First-principles data

crystal & space group & system & functional & result \\
\hline
orthorhombic B3ON2F & Pnma & - & r2SCAN+rVV10 & rigidity modulus 34 GPa; tensile modulus 84 GPa \\
orthorhombic cesium manganate(VI) (Cs2MnO4) & Pnma & temperature: 300 & Boltzmann equation in r2SCAN+U & mean phonon Γ/ω at 300 K (r2SCAN+U BTE) 37.6 % \\